Q: What does r2SCAN ΔSCF on r2SCAN+rVV10 geometries give for an O atom (bonded to C, and to Hf of the surface) of intact adsorbed acetone on fluorinated monoclinic HfO$_{2}$($\bar{1}$11) with a surface F density of 18.3 × 10¹⁴ cm⁻² (coverage 0.76 per nm²) (remark: its lab check passed, but had no case like this; the surface is metastable, as it has a lower form; a bond of the surface opens)?
A: The core-level O 1s binding energy (from the vacuum level of the adsorbate-free surface, calibrated to one measured line) is 539.42 eV, the core-level O 1s binding-energy shift (relative to the substrate's own line) is 1.58 eV, the initial-state part of the O 1s shift (relative to the substrate's own line) is 0.56 eV and the final-state (screening) part of the O 1s shift (relative to the substrate's own line) is 1.02 eV.

Q: What does HSE06 ΔSCF on r2SCAN+rVV10 geometries give for a surface O atom (bonded to 2 Si, and to Hf of the adsorbate; 0.5 Å below the adsorbate-free surface's top heavy atom) beside intact adsorbed HfCp(NMe2)3 on F-terminated amorphous SiO$_{2}$ (4.1 F nm⁻²) (coverage 0.69 per nm²) (remark: its lab check passed, but had no case like this; one small patch, and a learned potential made the glass; the surface is metastable, as it has a lower form)?
A: The core-level O 1s binding energy (from the vacuum level of the adsorbate-free surface, calibrated to one measured line) is 538.07 eV and the core-level O 1s binding-energy shift (relative to the substrate's own line) is -0.74 eV.